crystal; symmetry; experiment; method; remark; volume dependence of the magnetic moment, ∂ln m/∂ln V; bulk modulus −V(∂P/∂V) [GPa]
Sc4C2Se; No. 63; -; DFT-r2SCAN; -; 0.19; 115
NdCo3Ga2; No. 191; -; DFT-r2SCAN; 4f moments left out; 1.55; 121
Co7Se8; P3121; -; DFT-r2SCAN; -; 1.97; 87.9
Ta6Co16Si7 G phase; -; -; DFT-r2SCAN; -; 2.69; 244
iron (Fe); No. 166; Fe (α, Im-3m): bulk modulus 170 GPa; DFT-r2SCAN; -; 0.61; 151
Mn2Ni3Pd3; No. 47; -; DFT-r2SCAN; -; 0.43; 169
perovskite-type LaRh3B; -; -; DFT-r2SCAN; -; 4.34; 176
Tb2Fe12P7; Pm; -; DFT-r2SCAN; 4f moments left out; 2.07; 119
Zr2NbGa2; No. 127; -; DFT-r2SCAN; -; 6.84; 127
FeRh2Al8; Immm; -; DFT-r2SCAN; -; 1.81; 134
Ta4Nb3Fe; P4/mmm; -; DFT-r2SCAN; -; 2.67; 187
Mn2FePt; No. 119; -; DFT-r2SCAN; -; 0.65; 139
TaCoAu; No. 63; -; DFT-r2SCAN; -; 1.60; 193
Co4Rh; I4/m; -; DFT-r2SCAN; -; 0.41; 210
GdPt2In; No. 194; -; DFT-r2SCAN; -; 0.06; 130
CsMnBi; P4/nmm; -; r2SCAN+rVV10; -; 0.12; 20.1
alpha-EuB3O6; -; -; DFT-r2SCAN; -; 0.25; 69.4
Mn2PtCu; No. 119; -; DFT-r2SCAN; -; 0.56; 145
Sc7Sn3; No. 71; -; DFT-r2SCAN; -; 0.42; 72.3
Ta2Fe3Ir; No. 194; -; DFT-r2SCAN; -; 1.37; 209
FeRh4Zn2Ga; No. 123; -; DFT-r2SCAN; -; 0.54; 208
VNi6Si; No. 123; -; DFT-r2SCAN; -; 4.66; 237
Hf3Co8Au; P3m1; -; DFT-r2SCAN; -; 1.10; 175
AlV4S8; No. 216; -; DFT-r2SCAN; -; 0.28; 82.0